When Pb(111) deposited on ZrO₂(100) (polar orthorhombic hafnia structure) is calculated with r2SCAN+rVV10, the spacing is 2.73 Å. We ran r2SCAN+rVV10 on Zn(0001) deposited on LiCl(110) (rock salt type) and found that its spacing is 3.12 Å. We ran r2SCAN+rVV10 on Rh(111) deposited on CdF₂(111) (fluorite type) and found that its spacing is 2.14 Å. When La(111) deposited on CaO(001) (rock salt type) is calculated with r2SCAN+rVV10, the spacing is 2.69 Å. We ran r2SCAN+rVV10 on Al(111) deposited on NaCl(001) (rock salt type) and found that its spacing is 3.45 Å. We ran r2SCAN+rVV10 on Al(001) deposited on Al₂O₃(100) (β-gallia structure) and found that its spacing is 3.53 Å. When Ru(0001) deposited on Zr-ended CaZrO₃(010) (orthorhombic perovskite type) is calculated with r2SCAN+rVV10, the spacing is 1.80 Å. We ran r2SCAN+rVV10 on Ag(111) deposited on BaWO₄(101) (scheelite type) and found that its spacing is 2.64 Å. When TiN(001) deposited on Mo₂N(001) (anti-anatase type) is calculated with r2SCAN+rVV10, the spacing is 2.40 Å. When Co(0001) deposited on YOF(0001) (rhombohedral oxyfluoride type) is calculated with r2SCAN+rVV10, the spacing is 2.32 Å. We ran r2SCAN+rVV10 on Ag(001) deposited on Sr-ended SrSnO₃(010) (orthorhombic perovskite type) and found that its spacing is 2.65 Å. When RuAl(110) deposited on CaF₂(111) (fluorite type) is calculated with r2SCAN+rVV10, the spacing is 2.13 Å. We ran r2SCAN+rVV10 on Co(0001) deposited on SiO₂(001) (α-cristobalite structure) and found that its spacing is 1.55 Å. When Ir(001) deposited on MoO₃(100) (molybdite type) is calculated with r2SCAN+rVV10, the spacing is 1.87 Å. We ran r2SCAN+rVV10 on Cu(001) deposited on ZrC(110) (rock salt type) and found that its spacing is 1.85 Å. When Os(0001) deposited on LaOCl(001) (matlockite type) is calculated with r2SCAN+rVV10, the spacing is 2.49 Å.